Calculated properties

Compound	Symmetry	Method	Optimally tuned α_SR [%]	⟨r²⟩ − ⟨r⟩² of the Wannier function used for tuning [Å²]
α-caesium molybdate	Pnma	an optimally tuned hybrid (PBE-based)	27.9	3.47
Rb2O (rubidium monoxide)	P-62m	an optimally tuned hybrid (PBE-based)	22.6	1.56